{"formula": "Hf2PdH2", "sg": "I4/mmm, No. 139", "case": "crystal structure from r2SCAN", "xc": "HSE06 + Boltzmann transport with a constant mean free path", "remark": "the same calculation in r2SCAN missed its lab check", "apparent carrier conc. n_Hall at 295 K (from magnitude of avg. RH) [×10²² cm⁻³]": 8.50, "Hall mobility μH at 295 K per nanometer of mean free path [cm2/V·s]": 0.832}
{"formula": "Pt5ZnP", "sg": "P4/mmm, No. 123", "case": "crystal structure from r2SCAN", "xc": "HSE06 + Boltzmann transport with a constant mean free path", "remark": "the same calculation in r2SCAN missed its lab check", "apparent carrier conc. n_Hall at 295 K (from magnitude of avg. RH) [×10²² cm⁻³]": 1.58, "Hall mobility μH at 295 K per nanometer of mean free path [cm2/V·s]": 2.55}
{"formula": "CsCl-type YTl", "case": "crystal structure from r2SCAN", "xc": "r²SCAN + Boltzmann transport with a constant mean free path", "remark": "this method missed its lab check; the bands' parts of the mean Hall coefficient nearly cancel, so unequal scattering could change even its sign", "apparent carrier conc. n_Hall at 295 K (from magnitude of avg. RH) [×10²² cm⁻³]": 2.87, "Hall mobility μH at 295 K per nanometer of mean free path [cm2/V·s]": 1.14}
{"formula": "permingeatite (Cu3SbSe4)", "case": "crystal structure from r2SCAN", "xc": "r²SCAN + Boltzmann transport with a constant mean free path", "remark": "this method missed its lab check", "apparent carrier conc. n_Hall at 295 K (from magnitude of avg. RH) [×10²² cm⁻³]": 0.490, "Hall mobility μH at 295 K per nanometer of mean free path [cm2/V·s]": 2.43}
{"formula": "Ta3S2", "sg": "Aem2, No. 39", "case": "structure optimized with r2SCAN, axes chosen so that b > a > c", "xc": "r²SCAN+SOC + Boltzmann transport with a constant mean free path", "remark": "the same calculation in r2SCAN missed its lab check; its Fermi surface is small, so slight doping could change this greatly; so anisotropic that a polycrystal's value can lie far from the mean", "apparent carrier conc. n_Hall at 295 K (from magnitude of avg. RH) [×10²² cm⁻³]": 0.174, "Hall mobility μH at 295 K per nanometer of mean free path [cm2/V·s]": 1.06}
{"formula": "LuCu2Si2", "sg": "I4/mmm, No. 139", "case": "crystal structure from r2SCAN", "xc": "r²SCAN+SOC + Boltzmann transport with a constant mean free path", "remark": "the same calculation in r2SCAN missed its lab check", "apparent carrier conc. n_Hall at 295 K (from magnitude of avg. RH) [×10²² cm⁻³]": 2.77, "Hall mobility μH at 295 K per nanometer of mean free path [cm2/V·s]": 1.24}
{"formula": "LaRh3B2", "sg": "P6/mmm, No. 191", "case": "crystal structure from r2SCAN", "xc": "LAK + Boltzmann transport with a constant mean free path", "remark": "the same calculation in r2SCAN missed its lab check; so anisotropic that a polycrystal's value can lie far from the mean", "apparent carrier conc. n_Hall at 295 K (from magnitude of avg. RH) [×10²² cm⁻³]": 1.64, "Hall mobility μH at 295 K per nanometer of mean free path [cm2/V·s]": 3.52}
{"formula": "LiPtAl2", "sg": "Fm-3m", "case": "r2SCAN structure", "xc": "HSE06 + Boltzmann transport with a constant mean free path", "remark": "the same calculation in r2SCAN missed its lab check", "apparent carrier conc. n_Hall at 295 K (from magnitude of avg. RH) [×10²² cm⁻³]": 2.70, "Hall mobility μH at 295 K per nanometer of mean free path [cm2/V·s]": 2.16}
{"formula": "Zr5CuSn3", "sg": "P63/mcm, No. 193", "case": "crystal structure from r2SCAN", "xc": "PBEsol + Boltzmann transport with a constant mean free path", "remark": "the same calculation in r2SCAN missed its lab check; may not be converged; so anisotropic that a polycrystal's value can lie far from the mean", "apparent carrier conc. n_Hall at 295 K (from magnitude of avg. RH) [×10²² cm⁻³]": 7.32, "Hall mobility μH at 295 K per nanometer of mean free path [cm2/V·s]": 0.422}
{"formula": "Y3NiAl3Ge2", "sg": "P-62m, No. 189", "case": "crystal structure from r2SCAN", "xc": "PBEsol + Boltzmann transport with a constant mean free path", "remark": "the same calculation in r2SCAN missed its lab check", "apparent carrier conc. n_Hall at 295 K (from magnitude of avg. RH) [×10²² cm⁻³]": 32.5, "Hall mobility μH at 295 K per nanometer of mean free path [cm2/V·s]": 0.0889}
{"formula": "B2 TiRu", "sg": "Pm-3m, No. 221", "case": "crystal structure from r2SCAN", "xc": "PBEsol + Boltzmann transport with a constant mean free path", "remark": "the same calculation in r2SCAN missed its lab check", "apparent carrier conc. n_Hall at 295 K (from magnitude of avg. RH) [×10²² cm⁻³]": 3.15, "Hall mobility μH at 295 K per nanometer of mean free path [cm2/V·s]": 1.30}
{"formula": "La3Pd4Ge4", "sg": "Immm, No. 71", "case": "relaxed using the r2SCAN functional, a the shortest axis and c the longest", "xc": "r²SCAN+SOC + Boltzmann transport with a constant mean free path", "remark": "the same calculation in r2SCAN missed its lab check; so anisotropic that a polycrystal's value can lie far from the mean", "apparent carrier conc. n_Hall at 295 K (from magnitude of avg. RH) [×10²² cm⁻³]": 3.02, "Hall mobility μH at 295 K per nanometer of mean free path [cm2/V·s]": 1.16}